Computed values

Formula	Symmetry	Case	Theory	Remark	Result	expt.
tetragonal Al4Cr2Zr	No. 139	neutral zirconium-site vacancy (VZr), cell size N_atoms = 28	WC	doubtful: the cells may differ in a second way, such as a distortion that only some of them made, so their differences needn't come from the stated change	average DOS within approximately ±0.4 eV of the Fermi level 0.722 states/eV per atom	-
TaSn2SSe5	P3m1	neutral S-on-Se antisite (site 5 of 5), 36-atom cell, from the pure elements	r2SCAN+rVV10	-	formation energy E_f -0.4 eV	-
chalcopyrite In0.5Ga0.5Sb	-	(1 1 0) surface, slab thickness = 8.9 Å	r2SCAN	-	electron affinity χ 3.9 eV	-
rhombohedral B13C2	-	-	PBEsol	-	average DOS within approximately ±0.4 eV of the Fermi level 0.220 states/eV per atom	-
Hf3Ti3Ge2Si	P-62m	(10-10) surface, 6.0 Å film	r2SCAN	-	average DOS within approximately ±0.2 eV of the Fermi level 1.210 states/eV per atom	-
LaBi3	I4/mmm	(100) surface, 7.1 Å film	LDA (VWN)	doubtful	average DOS within approximately ±0.2 eV of the Fermi level 0.731 states/eV per atom	-
HfTi3Si2C6	P3m1	-	HSE12s	-	calculated largest spacing between adjacent energy levels near the Fermi level 1.548 eV; calculated HOMO-LUMO gap 1.548 eV	-
orthorhombic BaNCOI	No. 62	arsenic-for-carbon substitution (AsC), substitution level 1/8	PBEsol	-	energy of substitution 2.9 eV	-
MgHgO2	R-3m	Ca substituting for Mg, 1 in 13	MACE-MPA-0 (machine-learned potential)	-	energy of substitution -0.8 eV	-
monoclinic Pb7S3SeTe3	No. 8	neutral antisite lead on the sulfur sublattice (PbS) (site 3 of 3), cell size N_atoms = 42	LDA	doubtful: the moment doesn't fit the electron count, so bands are partly filled on this k-mesh	total magnetization of the cell 0.850 μ_B; maximum spin magnetic moment on a single atom 0.200 μ_B	-
Ta3W5C3N5	Pm	-	HSE06	-	average DOS within approximately ±0.4 eV of the Fermi level 0.335 states/eV per atom	-
PdCuAu6	I4/mmm	-	r2SCAN	-	calculated energy band gap 0.0 eV	-
trigonal IrRu2Sc3	No. 164	(10-10) surface, slab thickness = 11.7 Å	r2SCAN+SOC	-	average DOS within approximately ±0.2 eV of the Fermi level 0.543 states/eV per atom	-
Y4N2STe2	C2/m	(110) surface, 11.1 Å film	vdW-DF-cx	-	ionization energy 4.6 eV	-
rhombohedral ordered PbSnSe0.5Te1.5	No. 166	(10-10) surface, slab thickness = 3.8 Å	PBEsol	-	surface energy γ 0.4 J m-2	-
trigonal Sr2RaS3	No. 164	neutral antisite strontium on the radium sublattice (SrRa), relative to the pure elements, supercell of 24 atoms	LDA	-	formation energy E_f -0.4 eV	-
orthorhombic Au2Nb	No. 63	-	rev-vdW-DF2	-	average DOS within approximately ±0.2 eV of the Fermi level 0.571 states/eV per atom	-
Ni3ZnAl2	P4/mmm	-	MACE-MPA-0 (machine-learned potential)	-	elastic stiffness constant C44 110.2 GPa; Poisson's ratio (Voigt–Reuss–Hill average) 0.337	-
FePdPt3	P-1	-	r2SCAN	-	formation energy from the elements -0.2 eV per atom	-
monoclinic ordered Sn0.25Ge0.75	No. 12	neutral tin-site vacancy (VSn) (next to 4 Ge), 32-atom cell, Sn-rich growth conditions	WC	doubtful: it includes the strain energy of another functional's geometry	formation energy E_f 2.2 eV	-
orthorhombic Ca2GeS4	No. 70	(0 1 0) surface, slab thickness = 12.1 Å	HSE06	-	electron affinity χ 3.5 eV	-
orthorhombic Bi2SnBa2	No. 36	-	HSE06	-	lattice parameter along the a axis 4.718 Å; lattice parameter b 22.69 Å; cell parameter along the c axis 7.551 Å; ρ 6.665 g/cm^3; average nearest-neighbour interatomic distance 3.204 Å; minimum distance between any two atoms 2.936 Å	-
wurtzite-stannite CdCu2SiS4	-	iodine-for-sulfur substitution (IS) (site 1 of 3), substitution level 1/16	HSE06	-	calculated largest spacing between adjacent energy levels near the Fermi level 1.987 eV; calculated HOMO-LUMO gap 0.000 eV	undoped CdCu2SiS4 (orthorhombic, Pmn21): band gap = 2.45 eV
trigonal ordered Hf0.25Zr0.75Sb0.5As0.5	No. 156	germanium-for-arsenic substitution (GeAs) (next to 6 Zr), substitution level 1/8	HSE06	-	average DOS within approximately ±0.4 eV of the Fermi level 0.278 states/eV per atom	-